Simulation summary

Calculations on Ga2SbY2 (space group R-3m, rhombohedral) with r2SCAN yield a bulk modulus of 71 GPa.
Calculations on AlSi2C2N (space group P63mc) with r2SCAN yield a volume of 10 Å³ per atom.
Calculations on GaTaO4 (gallium orthotantalate) (space group I4_1md, tetragonal) with HSEsol yield a calculated least direct gap of 4.02 eV, a density of 8.20 g/cm³ and an energy above competing phases of 41 meV/atom.
Calculations on LiMg31O32 (space group Pm-3m, cubic) with r2SCAN yield a density of 3.56 g/cm³, an energy above competing phases of 15 meV/atom, a cohesive energy of 5.19 eV/atom and a states at Fermi level of 0.22 per eV per atom.
Calculations on the (0 0 1) As5BiNb6O30 surface (space group P-4, tetragonal) with r2SCAN+rVV10 yield a semilocal ionisation energy of 9.61 eV and a semilocal electron affinity of 7.78 eV.
With r2SCAN, we obtain for BaCeO6 (space group Pm-3, cubic) a bulk modulus of 118 GPa.
Calculations on the (201) surface of TaW2B2 (space group P4/mbm) with r2SCAN yield a work function of 4.6 eV.
Calculations on the (01-11) H2OZn surface (space group P3m1, trigonal) with r2SCAN yield a surface energy of 0.3 J/m².